[LDA] BiMg₆SbN in No. 216, +1% biaxial strain in the (001) plane: electronic density of states near the Fermi level (within about 0.2 eV) = 0.385 states/eV per atom
[OFR2] BiSbSTe₂ in No. 44: electronic density of states near the Fermi level (within about 0.2 eV) = 0.647 states/eV per atom
[GGA-PBEsol] V₂HfC₂ in No. 166, -1.5% uniaxial strain along [11-20]: electronic density of states near the Fermi level (within about 0.2 eV) = 0.410 states/eV per atom, strain-induced change in total energy = 2.957 meV atom⁻¹, stress along the uniaxial loading direction (positive for tension) = -5.724 GPa
[GGA-PBEsol] CuPtZr₄ in No. 97, -2% biaxial strain in the (100) plane: electronic density of states near the Fermi level (within about 0.2 eV) = 1.065 states/eV per atom, strain-induced change in total energy = 8.350 meV atom⁻¹, mean in-plane stress (negative in compression) = -3.520 GPa
[r²SCAN] GaZn₂AlNi₃ in No. 12, -0.8% biaxial strain in the (010) plane: electronic density of states near the Fermi level (within about 0.2 eV) = 0.483 states/eV per atom, strain-induced change in total energy = 1.541 meV atom⁻¹, mean in-plane stress (negative in compression) = -2.259 GPa
[r²SCAN] Pb₂WMoHf₄ in No. 123, +3% biaxial strain in the (100) plane, other dimensions held: electronic density of states near the Fermi level (within about 0.2 eV) = 0.486 states/eV per atom, mean in-plane stress (negative in compression) = 7.061 GPa
[LDA (VWN)] Pt₂TiTa in No. 123: electronic density of states near the Fermi level (within about 0.2 eV) = 1.105 states/eV per atom, mean magnitude of the group velocity on the Fermi surface = 4.314 10⁵ m/s
[MS-PBEl] Al₄Cu₂CoTa in No. 123: electronic density of states near the Fermi level (within about 0.2 eV) = 0.398 states/eV per atom, spin polarization P close to the Fermi level = -8.00 %
[BEEF-vdW] Au₅Ge in No. 12: electronic density of states near the Fermi level (within about 0.2 eV) = 0.265 states/eV per atom
[HSE] Sn₂Mg₂CsAs₃ in No. 47: electronic density of states near the Fermi level (within about 0.2 eV) = 0.112 states/eV per atom
[r²SCAN] Ti2Cu2WRu3 in P4mm, on the lattice of Ta2Ti2WRu3: electronic density of states near the Fermi level (within about 0.2 eV) = 0.655 states/eV per atom, shear modulus (VRH average) = 59.87 GPa, Hill-averaged Young's modulus = 145.7 GPa, C11 = 163.0 GPa, C13 = 65.62 GPa, C33 = 119.9 GPa
[rev-vdW-DF2] SnTaZrS₆ in No. 8: electronic density of states near the Fermi level (within about 0.2 eV) = 0.250 states/eV per atom
[SCAN] Ni₂CoV₂Si₄ in No. 156: electronic density of states near the Fermi level (within about 0.2 eV) = 0.420 states/eV per atom, spin polarization P close to the Fermi level = 50.12 %, highest spin magnetic moment among all atomic sites = 0.736 Bohr magnetons
[HSE] Co₃Si in No. 194, +2% uniaxial strain along [0001]: electronic density of states near the Fermi level (within about 0.2 eV) = 0.489 states/eV per atom, strain-induced change in total energy = 5.598 meV atom⁻¹, stress along the uniaxial loading direction (positive for tension) = 9.105 GPa
[OFR2] Ag₆Au in No. 166: electronic density of states near the Fermi level (within about 0.2 eV) = 0.275 states/eV per atom
[r²SCAN] SrGeS3 in Pm-3m: electronic density of states near the Fermi level (within about 0.2 eV) = 0.451 states/eV per atom, shear modulus (VRH average) = 34.38 GPa, Hill-averaged Young's modulus = 88.29 GPa, C11 = 121.2 GPa, C12 = 41.56 GPa, C44 = 31.16 GPa
[optB88-vdW] W₂Ni₂Si₃Ge in No. 99, +1.5% shear strain between [100] and [001]: electronic density of states near the Fermi level (within about 0.2 eV) = 0.753 states/eV per atom
[r²SCAN+SOC] Co₂VTa₃ in No. 42: electronic density of states near the Fermi level (within about 0.2 eV) = 0.891 states/eV per atom
[GAM] CoSc₅ in No. 12, +1% biaxial strain in the (001) plane, other dimensions held: electronic density of states near the Fermi level (within about 0.2 eV) = 1.360 states/eV per atom
[vdW-DF] Al₃Ni in No. 47, -1.6% biaxial strain in the (001) plane: electronic density of states near the Fermi level (within about 0.2 eV) = 0.398 states/eV per atom, mean magnitude of the group velocity on the Fermi surface = 7.926 10⁵ m/s
[LAK] Ti₄Zr₂GeAs₂ in No. 38: electronic density of states near the Fermi level (within about 0.2 eV) = 0.404 states/eV per atom
[HSE] Ti3SbO2 in P-3m1, at 9 GPa: electronic density of states near the Fermi level (within about 0.2 eV) = 0.516 states/eV per atom
[GGA-PBEsol] ScCo₂O₆ in No. 162: electronic density of states near the Fermi level (within about 0.2 eV) = 0.561 states/eV per atom, spin polarization P close to the Fermi level = -87.34 %, highest spin magnetic moment among all atomic sites = 0.857 Bohr magnetons
[SCAN] PdNiSrSi in No. 186: electronic density of states near the Fermi level (within about 0.2 eV) = 0.513 states/eV per atom